First-principles data

aqueous reaction in which the HO2⁻ anion oxidizes the gallium–phosphorus bond of the GaP model cluster Ga(OH)2(H2O)-PH2, 3 extra explicit H2O, [etchant] = 1 M, multistep oxidation, not the lowest path found by PBE0-D3(BJ)/SMD//B3LYP-D4 (remark: this method missed its lab check; the metal has fewer neighbors than in many solids, so may react far more easily than its film; the metal may hold too few waters; ωB97M-V's barriers on metals are below measured ones) → free energy of activation ΔG_act (25 °C, max. rise from reactants or any prior minimum) 88.4 kJ mol⁻¹
splitting of Si(CH3)3–OSiH3 (a cluster mimicking low-k organosilica) at the Si–O bond by HF2⁻ under aqueous conditions, microsolvated by 3 extra waters, 1 mol/L etchant, associative route by DLPNO-CCSD(T)/CBS//B3LYP-D4 plus ωB97M-V/SMD solvation (remark: this method missed its lab check) → free energy of activation ΔG_act (25 °C, max. rise from reactants or any prior minimum) 87.7 kJ mol⁻¹, log10 of the pseudo-first-order Eyring rate constant per bond in s⁻¹ at 25 °C and 1 mol/L etchant -2.6